Relaxed structures from a DFT study of Ni on Al's site at the threading mixed (a+c) dislocation in AlN (P63mc)

They can include metastable forms and reference structures, such as a clean host or a free molecule. Learned potentials proposed many of the starting structures, and made any amorphous part.

The defect in the dipole's cell (Al335N336Ni, net moment 1 μB), relaxed in r2SCAN:
672
Lattice="18.421 -18.8895 1.8583 18.7425 18.8895 -2.6399 0 0 9.9566" pbc="T T T"
N 22.89 11.657 -1.551
N 16.705 11.742 -1.477
Al 27.505 7.224 -1.4
N 19.827 11.698 -1.432
N 15.294 14.502 -1.377
Al 25.941 9.852 -1.269
N 18.457 14.419 -1.26
N 21.547 14.377 -1.29
Al 24.441 7.21 -1.07
Al 13.499 9.944 -1.146
Al 26.085 4.584 -1.024
Al 15.113 7.204 -0.996
Al 22.875 9.873 -1.001
Al 24.458 12.521 -1.025
N 20.377 17.097 -0.989
N 17.293 17.151 -0.984
Al 18.262 7.214 -0.882
Al 21.371 7.203 -0.906
Al 16.654 9.921 -0.943
Al 19.786 9.896 -0.894
Al 15.137 12.656 -0.94
Al 16.839 4.515 -0.793
Al 19.965 4.518 -0.762
Al 23.047 4.52 -0.83
Al 18.295 12.601 -0.803
Al 21.401 12.571 -0.83
Al 34.481 0.988 -0.665
Al 24.855 1.85 -0.654
Al 27.901 2.027 -0.739
Al 31.394 1.272 -0.649
Al 18.687 1.818 -0.571
Al 21.776 1.818 -0.59
Al 16.943 15.332 -0.616
Al 20.057 15.284 -0.589
Al 29.581 -0.488 -0.51
Al 23.595 -0.879 -0.366
Al 26.668 -0.801 -0.368
N 31.872 4.74 -0.409
Al 18.891 18.009 -0.292
Al 25.463 -3.563 -0.092
Al 9.438 0.452 -0.075
Al 33.374 3.724 -0.146
N 30.388 -4.284 -0.006
Al 6.545 0.777 0.047
N 7.092 4.415 -0.019
Al 28.652 -3.454 0.133
Al 3.486 0.867 0.05
Al 27.194 -6.242 0.199
Al 13.18 -3.683 0.232
N 8.836 7.102 0.306
Al 5.424 3.538 0.38
N 29.033 4.627 0.411
N 10.374 4.271 0.482
N 27.452 7.241 0.479
N 10.409 9.921 0.467
Al 30.359 -6.127 0.557
N 8.714 -4.669 0.627
Al 8.617 3.434 0.599
N 25.9 9.879 0.616
Al 11.768 -6.373 0.704
Ni 30.627 3.804 0.717
Al 7.194 6.209 0.7
N 11.967 7.118 0.659
N 7.171 -7.279 0.789
N 24.424 7.209 0.817
N 13.522 9.946 0.771
N 32.629 -1.598 0.898
N 26.079 4.558 0.855
Al 29.042 6.417 0.907
N 15.129 7.193 0.917
N 22.852 9.887 0.892
N 24.409 12.559 0.863
Al 10.26 -9.022 0.976
Al 10.27 -3.88 0.993
N 13.681 4.411 0.968
Al 10.363 6.125 1.046
N 18.272 7.208 1.022
N 21.371 7.2 0.99
Al 27.475 9.006 1.041
N 16.664 9.924 0.964
N 19.78 9.904 1.006
N 15.155 12.67 0.97
Al 32.223 -3.417 1.09
N 27.931 1.939 1.139
N 16.86 4.495 1.115
N 19.982 4.505 1.139
N 23.058 4.506 1.063
N 18.283 12.62 1.1
N 21.37 12.596 1.067
Al 8.743 -6.417 1.199
N 5.814 -4.577 1.16
N 34.509 1.027 1.238
N 24.878 1.823 1.246
Al 11.939 8.974 1.203
N 31.46 1.333 1.252
N 12.503 1.61 1.33
N 15.611 1.762 1.318
N 18.709 1.8 1.332
N 21.798 1.801 1.311
Al 25.994 6.345 1.326
N 20.009 15.318 1.312
N 16.903 15.356 1.289
N 29.551 -0.524 1.362
Al 27.637 3.721 1.425
Al 13.558 6.258 1.422
Al 24.41 8.985 1.375
Al 13.518 11.785 1.365
N 7.788 -1.97 1.493
N 20.532 -0.909 1.542
N 23.613 -0.901 1.534
N 26.67 -0.841 1.526
Al 12.164 3.438 1.544
Al 15.077 9.023 1.463
Al 22.907 11.653 1.537
N 4.716 -1.837 1.595
N 11.32 -1.331 1.631
N 14.356 -0.996 1.636
N 17.445 -0.919 1.573
Al 34.252 -0.805 1.587
Al 16.717 6.314 1.601
Al 19.843 6.311 1.64
Al 22.934 6.305 1.553
Al 18.222 9.013 1.583
Al 21.333 8.99 1.556
Al 16.69 11.726 1.592
Al 19.825 11.687 1.646
N 18.844 18.05 1.607
N 22.316 -14.388 1.702
N 19.196 -14.34 1.71
Al 7.376 -3.751 1.722
N 22.352 -3.619 1.745
Al 15.326 3.582 1.722
Al 24.63 3.633 1.659
N 33.35 3.782 1.731
Al 15.258 14.454 1.685
N 19.25 -3.615 1.759
N 25.485 -3.593 1.816
Al 31.313 -0.525 1.759
N 9.412 0.483 1.788
Al 18.457 3.613 1.782
Al 21.558 3.611 1.763
Al 18.434 14.392 1.814
Al 21.533 14.356 1.792
Al 18.829 -17.979 1.926
N 16.139 -14.269 1.853
N 20.927 -11.686 1.864
N 24.078 -11.735 1.929
N 22.55 -9.019 1.936
N 20.943 -6.317 1.879
N 24.07 -6.32 1.925
N 16.179 -3.634 1.865
N 6.554 0.816 1.937
N 3.506 0.895 1.949
Al 26.481 0.989 1.901
Al 29.603 1.414 1.892
N 17.828 -11.644 1.954
N 19.429 -8.992 1.953
N 17.846 -6.308 1.959
Al 4.383 -3.646 1.972
N 28.673 -3.468 2.032
Al 14.131 0.833 2.012
Al 17.203 0.897 1.996
Al 20.29 0.905 1.985
Al 23.381 0.917 1.954
Al 33.053 1.984 1.998
N 16.342 -8.977 2.119
N 25.697 -9.024 2.063
N 27.222 -6.257 2.11
N 13.155 -3.757 2.099
Al 17.272 17.117 2.089
Al 20.351 17.071 2.086
Al 20.722 -15.297 2.199
N 14.757 -11.598 2.217
N 14.781 -6.338 2.18
Al 19.025 -1.803 2.215
Al 22.11 -1.801 2.196
Al 25.202 -1.765 2.213
Al 28.298 -1.622 2.215
Al 11.172 0.522 2.176
Al 17.647 -15.258 2.27
Al 15.952 -1.824 2.285
Al 9.484 -1.489 2.33
Al 6.335 -1.02 2.271
Al 3.231 -0.926 2.323
N 5.446 3.573 2.288
Al 19.366 -12.582 2.435
Al 22.47 -12.617 2.417
N 13.267 -8.964 2.438
Al 20.822 -4.507 2.383
Al 23.943 -4.497 2.412
Al 12.901 -1.967 2.394
N 30.284 3.716 2.446
Al 20.982 -9.903 2.507
Al 19.408 -7.2 2.523
Al 22.511 -7.211 2.499
N 30.408 -6.132 2.48
Al 17.746 -4.506 2.454
N 8.629 3.436 2.488
Al 16.304 -12.534 2.61
Al 17.898 -9.879 2.606
Al 24.106 -9.928 2.557
Al 25.653 -7.192 2.61
N 11.715 -6.339 2.583
Al 27.123 -4.408 2.565
Al 8.187 1.592 2.645
Al 5.104 1.742 2.647
Al 2.022 1.8 2.644
N 7.222 6.227 2.609
N 11.721 -11.577 2.658
Al 16.346 -7.202 2.686
Al 14.722 -4.549 2.651
Al 31.912 4.607 2.712
Al 27.248 -9.944 2.756
N 10.143 -3.66 2.764
N 28.95 6.392 2.78
Al 14.838 -9.852 2.862
N 10.204 -8.99 2.856
Al 28.802 -7.116 2.873
N 27.421 8.989 2.927
Al 13.28 -12.482 3.005
Al 13.298 -7.203 3.004
N 32.167 -3.438 2.97
Al 7.095 4.376 3.044
N 10.419 6.126 2.969
N 8.686 -6.36 3.078
Al 11.704 -4.551 3.099
Al 30.428 -4.296 3.077
N 11.974 8.963 3.12
N 25.932 6.317 3.215
Al 11.791 -9.841 3.259
N 27.496 3.671 3.282
N 13.585 6.243 3.333
N 24.37 8.97 3.265
N 13.544 11.793 3.283
Al 10.262 -7.243 3.448
N 12.145 3.449 3.436
N 22.891 6.282 3.448
Al 8.807 7.09 3.366
N 15.094 9.02 3.374
N 22.889 11.659 3.428
N 34.213 -0.768 3.48
Al 29.015 4.672 3.47
N 16.712 6.301 3.507
N 19.818 6.294 3.54
N 18.22 9.012 3.487
N 21.312 8.984 3.452
Al 10.381 9.915 3.529
N 16.704 11.744 3.501
N 19.826 11.699 3.546
N 7.277 -3.665 3.588
N 31.281 -0.544 3.631
N 15.304 3.561 3.628
N 24.55 3.593 3.553
Al 10.423 4.299 3.568
Al 27.481 7.255 3.59
N 15.292 14.506 3.602
Al 8.832 -4.623 3.745
N 18.422 3.588 3.686
N 21.506 3.579 3.662
Al 11.949 7.128 3.719
Al 25.934 9.862 3.711
N 18.456 14.421 3.719
N 21.547 14.378 3.688
N 18.851 -17.949 3.828
N 26.441 0.952 3.805
N 29.566 1.377 3.806
Al 13.499 9.945 3.832
Al 7.218 -7.259 3.885
N 4.317 -3.601 3.864
N 14.104 0.799 3.908
N 17.168 0.864 3.896
N 20.247 0.872 3.886
N 23.335 0.879 3.855
N 33.028 2.043 3.878
Al 24.433 7.213 3.908
Al 32.626 -1.663 3.971
Al 13.658 4.453 4.029
Al 26.054 4.585 3.966
Al 15.112 7.205 3.982
Al 16.654 9.922 4.035
Al 22.872 9.875 3.978
Al 24.456 12.524 3.954
Al 15.136 12.658 4.039
N 20.376 17.098 3.989
N 17.291 17.155 3.994
N 20.738 -15.269 4.102
N 18.984 -1.836 4.114
N 22.073 -1.834 4.097
N 25.17 -1.801 4.116
N 28.259 -1.674 4.11
N 11.154 0.553 4.051
Al 23.035 4.521 4.15
Al 18.261 7.215 4.096
Al 21.368 7.204 4.073
Al 19.784 9.897 4.084
Al 21.4 12.572 4.149
N 17.65 -15.227 4.167
N 15.911 -1.863 4.181
N 9.426 -1.382 4.232
N 6.277 -0.966 4.175
N 3.176 -0.881 4.223
Al 27.897 2.042 4.231
Al 16.838 4.515 4.185
Al 19.961 4.518 4.216
Al 18.295 12.602 4.176
N 19.365 -12.561 4.332
N 22.482 -12.593 4.32
Al 5.827 -4.598 4.256
N 17.703 -4.534 4.348
N 20.793 -4.529 4.284
N 23.928 -4.518 4.32
N 12.882 -2.022 4.273
Al 34.488 0.978 4.315
Al 31.427 1.22 4.303
Al 24.854 1.85 4.323
N 20.977 -9.894 4.407
N 19.383 -7.208 4.419
N 22.503 -7.217 4.403
Al 12.504 1.675 4.4
Al 15.594 1.792 4.392
Al 18.686 1.818 4.407
Al 21.775 1.818 4.388
Al 16.942 15.335 4.363
Al 20.057 15.285 4.39
N 16.288 -12.512 4.498
N 17.876 -9.872 4.499
N 24.117 -9.923 4.465
N 25.663 -7.204 4.523
N 14.66 -4.585 4.535
N 27.123 -4.44 4.482
Al 29.573 -0.474 4.473
N 8.137 1.655 4.536
N 1.977 1.843 4.543
N 5.063 1.789 4.546
Al 17.368 -17.041 4.551
N 16.303 -7.216 4.576
Al 7.735 -2.043 4.592
Al 20.511 -0.891 4.619
Al 23.594 -0.88 4.613
Al 26.664 -0.802 4.611
N 31.823 4.641 4.59
N 27.276 -9.954 4.673
N 14.796 -9.861 4.75
Al 4.685 -1.869 4.672
Al 11.29 -1.212 4.726
Al 14.342 -0.953 4.712
Al 17.429 -0.896 4.651
Al 18.89 18.01 4.688
Al 19.232 -14.373 4.791
Al 22.337 -14.417 4.775
N 28.834 -7.134 4.791
Al 19.237 -3.598 4.838
Al 22.332 -3.601 4.819
Al 33.392 3.698 4.824
Al 16.188 -14.311 4.94
N 13.23 -12.497 4.888
Al 20.941 -11.7 4.941
N 13.24 -7.231 4.888
Al 16.178 -3.608 4.95
Al 25.462 -3.563 4.887
Al 9.438 0.452 4.903
Al 17.86 -11.662 5.038
Al 24.073 -11.747 4.997
Al 19.44 -8.991 5.034
Al 22.545 -9.017 5.01
Al 17.851 -6.297 5.043
Al 20.936 -6.305 4.957
Al 24.053 -6.305 4.998
N 11.619 -4.63 4.968
N 30.387 -4.283 4.97
Al 6.545 0.777 5.026
Al 3.487 0.866 5.029
N 7.092 4.415 4.96
N 11.739 -9.867 5.141
Al 25.677 -9.024 5.13
Al 28.654 -3.453 5.11
Al 16.368 -8.98 5.208
Al 27.195 -6.241 5.177
Al 13.18 -3.682 5.21
Al 14.812 -11.633 5.312
N 10.203 -7.274 5.327
Al 14.802 -6.319 5.275
N 28.97 4.656 5.315
N 8.836 7.102 5.284
Al 5.425 3.538 5.359
N 10.409 9.921 5.445
Al 13.312 -8.98 5.534
Al 30.358 -6.125 5.535
N 10.374 4.271 5.46
N 27.445 7.253 5.47
N 8.714 -4.665 5.606
Al 8.617 3.434 5.577
N 11.967 7.118 5.637
N 25.899 9.882 5.596
Al 11.767 -6.37 5.683
Al 30.528 3.836 5.658
Al 7.194 6.209 5.678
N 13.522 9.947 5.749
Al 11.783 -11.608 5.763
N 7.168 -7.273 5.767
N 26.061 4.561 5.847
N 24.417 7.212 5.794
N 24.409 12.56 5.842
N 32.628 -1.59 5.878
N 13.681 4.411 5.946
Al 29.025 6.404 5.886
N 15.128 7.193 5.895
N 16.664 9.925 5.943
N 22.85 9.889 5.87
N 15.155 12.672 5.948
Al 10.254 -9.013 5.953
Al 10.269 -3.875 5.973
N 23.05 4.508 6.043
Al 10.363 6.125 6.024
N 18.271 7.208 6
N 21.368 7.201 5.969
Al 27.474 9.012 6.027
N 19.779 9.905 5.984
N 21.369 12.597 6.045
N 5.813 -4.575 6.138
Al 32.223 -3.411 6.074
N 27.947 1.972 6.118
N 16.859 4.494 6.093
N 19.98 4.505 6.117
N 18.283 12.621 6.078
Al 8.741 -6.412 6.178
N 34.494 1.032 6.22
N 31.438 1.368 6.19
N 24.88 1.825 6.222
Al 11.939 8.975 6.181
N 29.55 -0.518 6.341
N 12.503 1.61 6.309
N 15.611 1.761 6.297
N 18.709 1.8 6.31
N 21.799 1.801 6.29
Al 25.984 6.351 6.306
Al 13.518 11.785 6.343
N 20.009 15.319 6.291
N 16.904 15.358 6.268
N 17.321 -16.998 6.449
Al 27.639 3.763 6.414
Al 13.558 6.258 6.4
Al 15.077 9.023 6.441
Al 24.408 8.987 6.354
N 7.788 -1.968 6.472
N 20.532 -0.909 6.521
N 23.614 -0.9 6.512
N 26.674 -0.834 6.504
Al 12.164 3.438 6.522
Al 22.931 6.307 6.533
Al 21.331 8.99 6.534
Al 22.906 11.654 6.516
N 4.715 -1.836 6.574
N 11.319 -1.333 6.609
N 14.355 -0.997 6.614
N 17.445 -0.92 6.552
Al 34.252 -0.801 6.57
Al 24.62 3.633 6.639
Al 16.716 6.314 6.58
Al 19.841 6.311 6.619
Al 18.221 9.013 6.562
Al 16.69 11.727 6.57
Al 19.824 11.688 6.625
N 18.846 18.05 6.586
N 22.317 -14.388 6.68
N 19.196 -14.34 6.687
Al 7.375 -3.749 6.7
N 19.25 -3.616 6.738
N 22.352 -3.619 6.723
Al 31.314 -0.511 6.734
Al 15.326 3.582 6.7
Al 21.555 3.61 6.743
N 33.379 3.786 6.694
Al 15.258 14.457 6.664
N 16.136 -14.274 6.825
N 20.928 -11.687 6.842
N 16.178 -3.635 6.843
N 25.486 -3.591 6.795
N 9.412 0.484 6.766
Al 18.456 3.613 6.761
Al 18.434 14.393 6.792
Al 21.533 14.356 6.771
Al 18.831 -17.981 6.906
N 24.078 -11.734 6.907
N 17.828 -11.647 6.931
N 19.429 -8.993 6.931
N 22.55 -9.019 6.914
N 17.844 -6.31 6.938
N 20.943 -6.318 6.858
N 24.07 -6.32 6.903
N 6.554 0.817 6.916
N 3.505 0.895 6.927
Al 23.383 0.917 6.932
Al 26.487 0.999 6.874
Al 29.598 1.405 6.912
N 25.697 -9.024 7.041
Al 4.382 -3.645 6.95
N 28.673 -3.467 7.007
Al 14.131 0.833 6.99
Al 17.203 0.897 6.974
Al 20.29 0.905 6.963
Al 33.033 2.004 6.988
N 16.339 -8.983 7.097
N 27.222 -6.256 7.088
N 13.155 -3.759 7.078
Al 17.274 17.12 7.07
Al 20.352 17.071 7.065
Al 17.649 -15.259 7.246
Al 20.722 -15.297 7.177
N 14.757 -11.617 7.195
N 14.78 -6.341 7.159
Al 19.025 -1.804 7.193
Al 22.111 -1.801 7.174
Al 25.204 -1.76 7.192
Al 28.299 -1.621 7.195
Al 11.172 0.522 7.154
Al 15.952 -1.825 7.263
Al 9.482 -1.485 7.307
Al 6.334 -1.019 7.25
Al 3.23 -0.925 7.301
N 5.447 3.573 7.266
Al 19.367 -12.582 7.413
Al 22.47 -12.617 7.396
N 13.267 -8.973 7.417
Al 17.745 -4.507 7.433
Al 20.822 -4.507 7.362
Al 23.944 -4.496 7.391
Al 12.9 -1.969 7.372
N 30.427 3.666 7.428
Al 20.982 -9.903 7.485
Al 24.106 -9.928 7.535
Al 19.408 -7.2 7.501
Al 22.511 -7.211 7.477
N 30.408 -6.131 7.458
Al 27.124 -4.407 7.543
N 8.629 3.436 7.467
Al 16.31 -12.541 7.591
N 11.72 -11.595 7.635
Al 17.898 -9.881 7.584
Al 25.653 -7.192 7.588
N 11.717 -6.343 7.562
Al 14.721 -4.552 7.63
Al 8.187 1.593 7.623
Al 5.104 1.742 7.625
Al 2.02 1.801 7.622
N 7.223 6.227 7.588
Al 27.248 -9.944 7.734
Al 16.345 -7.206 7.664
N 10.144 -3.662 7.745
Al 31.96 4.609 7.714
Al 14.836 -9.862 7.841
N 10.206 -8.995 7.834
N 28.981 6.33 7.77
Al 28.802 -7.116 7.851
N 10.419 6.126 7.947
N 27.431 8.973 7.909
Al 13.283 -12.503 7.966
Al 13.298 -7.209 7.982
N 32.166 -3.433 7.952
Al 7.095 4.376 8.022
N 8.688 -6.363 8.056
Al 11.704 -4.554 8.077
Al 30.429 -4.295 8.057
N 11.974 8.962 8.098
Al 11.791 -9.854 8.238
N 25.938 6.315 8.189
N 24.373 8.967 8.243
N 27.572 3.696 8.294
N 13.586 6.243 8.311
Al 8.807 7.09 8.345
N 13.544 11.792 8.261
Al 10.263 -7.247 8.425
N 12.145 3.449 8.414
N 22.896 6.282 8.428
N 15.095 9.02 8.352
N 21.314 8.983 8.43
N 34.219 -0.762 8.462
N 24.57 3.594 8.53
Al 10.423 4.299 8.547
Al 29.184 4.582 8.471
N 16.713 6.3 8.485
N 19.82 6.294 8.519
N 18.22 9.011 8.465
Al 10.382 9.915 8.507
N 7.278 -3.666 8.567
N 31.298 -0.515 8.604
N 15.305 3.561 8.607
N 21.513 3.58 8.642
Al 8.832 -4.625 8.723
N 18.424 3.588 8.665
Al 11.95 7.128 8.697
N 18.847 -17.949 8.807
N 4.317 -3.601 8.842
N 23.335 0.881 8.834
N 26.437 0.956 8.775
N 29.533 1.319 8.795
Al 7.217 -7.257 8.865
N 14.104 0.799 8.886
N 17.168 0.864 8.874
N 20.248 0.873 8.864
N 33.019 2.059 8.87
Al 32.628 -1.647 8.95
N 11.154 0.553 9.029
Al 13.659 4.453 9.007
N 20.74 -15.269 9.08
N 17.658 -15.226 9.142
N 18.984 -1.836 9.093
N 22.074 -1.833 9.075
N 25.172 -1.799 9.093
N 28.26 -1.687 9.091
Al 5.827 -4.597 9.235
N 15.911 -1.863 9.159
N 9.425 -1.382 9.21
N 6.277 -0.966 9.153
N 3.177 -0.88 9.202
N 19.368 -12.56 9.31
N 22.483 -12.593 9.299
N 17.704 -4.534 9.327
N 20.793 -4.529 9.262
N 23.928 -4.518 9.298
N 12.882 -2.023 9.252
N 20.978 -9.893 9.385
N 24.118 -9.923 9.443
N 19.384 -7.207 9.397
N 22.503 -7.217 9.381
Al 12.504 1.675 9.379
Al 15.594 1.792 9.371
Al 17.362 -17.038 9.529
N 16.297 -12.512 9.477
N 17.879 -9.871 9.476
N 25.663 -7.205 9.501
N 14.661 -4.586 9.514
N 27.122 -4.442 9.46
N 8.137 1.655 9.514
N 1.977 1.843 9.521
N 5.063 1.789 9.525
N 16.304 -7.215 9.553
Al 7.736 -2.043 9.57
Al 17.429 -0.896 9.629
Al 20.512 -0.891 9.598
N 27.276 -9.954 9.651
N 14.801 -9.86 9.726
Al 4.686 -1.869 9.651
Al 11.29 -1.213 9.704
Al 14.342 -0.954 9.69
Al 19.235 -14.372 9.769
Al 22.338 -14.416 9.754
N 13.248 -12.499 9.835
N 28.834 -7.135 9.77
Al 19.238 -3.598 9.816
Al 22.333 -3.6 9.797
Al 16.201 -14.31 9.922
Al 20.943 -11.699 9.92
N 13.241 -7.234 9.866
Al 20.936 -6.305 9.935
N 11.621 -4.634 9.946
Al 16.178 -3.608 9.928
Al 17.865 -11.66 10.019
Al 24.073 -11.747 9.976
Al 19.441 -8.99 10.012
Al 22.545 -9.016 9.988
Al 17.852 -6.296 10.021
Al 24.053 -6.304 9.976
N 11.743 -9.88 10.118
Al 25.677 -9.024 10.108
Al 16.369 -8.979 10.186
Al 14.816 -11.632 10.287
N 10.205 -7.281 10.305
Al 14.802 -6.321 10.252
Al 13.313 -8.984 10.511
Al 11.8 -11.629 10.737
N 17.32 -16.995 11.425
